When the initial uptake of tricarbonyl(trimethylenemethane)ruthenium after the inhibitor butanal (100 Pa; a full layer wherever it stays) on a-Si₃N₄ (4.3 NH₂/nm², 4.3 NH/nm²) vs. a-SiO₂ (4.1 OH/nm²) (precursor pressure at the surface 10 Pa) is calculated with transition-state theory on HSE06-D3(BJ)//r2SCAN+rVV10 (no better than guessing on published processes) (remark: r2SCAN+rVV10 missed its lab check on sticking probabilities; first steps on ideal surfaces, not a film's selectivity; one patch of a glass that a learned potential made; the limits are for a further step that takes 1 s or no time; the reference surface relaxed to a lower form; the slab has a lower form; this approach missed its lab check on selectivity), the lower limit of the base-10 logarithm of the rate of uptake on Si₃N₄ relative to that on SiO₂ at 150 °C is -5.6, the lower limit of the base-10 logarithm of the rate of uptake on Si₃N₄ relative to that on SiO₂ at 250 °C is -6.3, the lower limit of the base-10 logarithm of the rate of uptake on Si₃N₄ relative to that on SiO₂ at 350 °C is -5.6, the upper limit of the common logarithm of the ratio of the uptake rate on Si₃N₄ to that on SiO₂ at 150 °C is -2.3, the upper limit of the common logarithm of the ratio of the uptake rate on Si₃N₄ to that on SiO₂ at 250 °C is 0.5 and the upper limit of the common logarithm of the ratio of the uptake rate on Si₃N₄ to that on SiO₂ at 350 °C is 3.9.